## Ag₃Sn₂Ge₃P₆ in No. 217, temperature: 900, bands: hse06, carriers: electrons, doping: 19
AMSET without the carriers' screening of phonons (r2SCAN's bands fitted to HSE06's, with spin-orbit coupling) results
AMSET-predicted Seebeck coefficient α at 900 K for 10¹⁹ cm⁻³ electron doping: -267 μV/K

## alpha-SnO, temperature: 900, bands: hse06, carriers: electrons, doping: 19
AMSET without the carriers' screening of phonons (r2SCAN's bands fitted to HSE06's, with spin-orbit coupling) results
AMSET-predicted Seebeck coefficient α at 900 K for 10¹⁹ cm⁻³ electron doping: -327 μV/K
AMSET power factor at 900 K and optimal electron doping: 9.6 μW/(cm K²)
AMSET power factor at 900 K and optimal electron doping along the most favourable axis: 11.4 μW/(cm K²)
n-type power factor anisotropy at 900 K (AMSET, best-axis peak over worst-axis value at the same doping): 1.8
ZT at optimal n-type doping (T = 900 K, assumed κL): 0.49